{"formula": "half-Heusler TiFeSb", "xc": "r2SCAN, at 300 K with vibrations", "equilibrium volume at 300 K (r2SCAN + phonons) [Å³ per atom]": 18.17}
{"formula": "Li1 O1 Tl1 Y2", "sg": "P4/mmm", "xc": "r2SCAN", "bulk modulus K [GPa]": 81}
{"formula": "Al1 Si3 Ti2", "sg": "Amm2", "xc": "r2SCAN+rVV10, from the optical spectrum", "Drude plasma energy ħω_p [eV]": 3.40}
{"formula": "calcium gallium sulfide", "sg": "Cccm", "xc": "a photodiode's simulation (drift-diffusion, with HSE06's gap and AMSET on r2SCAN's bands)", "photodetector bandwidth [GHz]": 6.61, "product of 3 dB bandwidth and QE [GHz]": 6.61, "saturation photocurrent per unit area [A/cm²]": 633.1, "quantum efficiency η at λ = 213 nm [%]": 100}
{"formula": "Al1 Fe4 Si3", "sg": "P4/mmm", "case": "(113) surface, ISPIN = 1", "xc": "r2SCAN", "work function φ [eV]": 4.56}
{"formula": "Dy2 Ga1 Sn1", "sg": "P2₁/m", "xc": "r2SCAN+rVV10", "V/N [Å³ per atom]": 25.1}
{"formula": "Be1 Hg1 S2", "sg": "Pna2₁", "xc": "r2SCAN+rVV10", "V/N [Å³ per atom]": 19.0}
{"formula": "stannite copper magnesium tin selenide", "case": "wavelength: 248", "xc": "HSE06 with independent particles, at long wavelengths", "long-wavelength refractive index (HSE06-IPA)": 2.62, "static-limit birefringence Δn(0) at the HSE06 independent-particle level": 0.104}
{"formula": "O8 Sn1 Zr3", "sg": "I-42m", "xc": "HSE06", "E_form [eV per atom]": -3.06}
{"formula": "antiperovskite Nd₃InC", "xc": "r2SCAN, harmonic", "softest optical mode frequency at the Γ point (r2SCAN, negative for an unstable mode) [cm-1]": -135, "r2SCAN frequency of the highest-lying Γ phonon before the LO-TO correction [cm-1]": 145, "r2SCAN minimum phonon frequency ω_min over cell-doubling modes (< 0 if imaginary) [cm-1]": 16, "largest imaginary phonon frequency (r2SCAN, given as negative, 0 if none) [cm-1]": -135, "highest lattice vibrational frequency from the r2SCAN meta-GGA [cm-1]": 451}
{"formula": "La3 O12 Sc4 Y1", "sg": "Pm", "xc": "r2SCAN", "D_calc [g/cm3]": 5.57, "formation energy with respect to competing phases [meV per atom]": 13, "E_coh [eV per atom]": 7.13}
{"formula": "Li1 Ni3 O4", "sg": "C2/m", "xc": "r2SCAN+U", "max. atomic moment [μ_B]": 1.66, "magnetization [T]": 0.17, "energy gain of the FM state over the most stable alternative spin configuration [meV per magnetic atom]": -48}
{"formula": "Hf2 Sn1", "sg": "Pnma", "xc": "r2SCAN", "√⟨v_F²⟩ [10⁵ m/s]": 2.52, "a-axis plasma energy ħω_p [eV]": 1.87, "b-axis plasma energy ħω_p [eV]": 2.52, "ħω_p,c [eV]": 2.15}
{"formula": "P1 Pd5 Zn1", "sg": "P4/mmm", "xc": "phonons alone in r2SCAN, at 300 K", "electron λ_mfp (300 K, r2SCAN, any SOC correction applied) [nm]": 13.7, "phonon-limited electrical resistivity at 300 K [micro-ohm cm]": 12.21}
{"formula": "Ag2 Ba1 K1 Te4", "sg": "I4mm", "xc": "r2SCAN+rVV10, for the best-conducting or the mean polarisation", "energy ħω_pl of the lowest plasma resonance (highest-conductivity or mean polarisation) [eV]": 2.11}
{"formula": "Y4N2S3", "sg": "C2/m", "xc": "an optimally tuned hybrid with spin-orbit coupling", "theoretical band gap [eV]": 2.50}
{"formula": "Ga1 P1 Sr1", "sg": "Pnma", "case": "(210) surface", "xc": "r2SCAN", "surface energy [J m-2]": 0.69}
{"formula": "ZrTi2C", "sg": "Cmmm", "xc": "G0W0 from r2SCAN", "G0W0 electron lifetime at 2 eV [fs]": 4.4, "electron λ_inel (2 eV, G₀W₀) [nm]": 1.5, "electron λ_inel (5 eV, G₀W₀) [nm]": 0.3, "τh at 2 eV (G₀W₀) [fs]": 2.6, "inelastic scattering length of holes at 2 eV in the G0W0 approximation [nm]": 0.68}
{"formula": "Al2GeTe", "sg": "I-42d", "case": "temperature: 300, mass of: Al, mass: 69.7", "xc": "Boltzmann equation in the hybrid HSE06, with Al's mass set to 69.7", "relative coherence contribution to the lattice thermal conductivity at 300 K (BTE, HSE06, mass of one element modified) [%]": 1.06, "four-phonon scattering fraction for heat-carrying phonons at 300 K (BTE, HSE06, one element's mass changed) [%]": 9.7, "phonon mean free path at 50% cumulative lattice thermal conductivity at 300 K (BTE, HSE06, one element's mass changed) [nm]": 123.4, "lattice thermal conductivity along the a axis at 300 K from the Boltzmann transport equation using HSE06, with the mass of one element altered [W/m-K]": 13.63, "κL along b at 300 K (BTE, HSE06, one element's mass modified) [W/m-K]": 13.63, "c-axis lattice thermal conductivity κl at T = 300 K from Boltzmann transport with the HSE06 hybrid functional and a modified mass for one element [W/m-K]": 13.27}
{"formula": "chalcopyrite cadmium germanium diphosphide", "sg": "I-42d", "xc": "PBEsol, with HSE06's band energies", "relative contribution of acoustic modes to the resistivity of holes, to the nearest 5% [%]": 10, "τm (holes) [fs]": 120, "μp ∥ c (uniaxial crystal) [cm2/V·s]": 860, "hole mobility μh along the most favorable axis, calculated with full matrix elements [cm2/V·s]": 860, "thermopower magnitude at a hole density of 10¹⁸ cm⁻³ from the same model [μV K⁻¹]": 320, "hole density-of-states effective mass (HSE06 bands) [m₀]": 0.35}
{"formula": "Bi1 Sc4 Te3", "sg": "P6₃/mmc", "xc": "r2SCAN", "magnetization M [μB/atom]": 0.00}
{"formula": "Ag3 K1 Se1 Te1", "sg": "P-1", "xc": "HSE06", "theoretical Eg (direct) [eV]": 0.86}
{"formula": "P2 Rb2 S6", "sg": "Immm", "xc": "TASK", "theoretical Eg^dir − Eg (TASK) [eV]": 0.02}
{"formula": "F2 K1 Mg2 Na1 O10 Si4", "sg": "C2/m", "xc": "PBEsol, of the electrons alone, at long wavelengths", "n": 1.578, "birefringence δ": 0.031}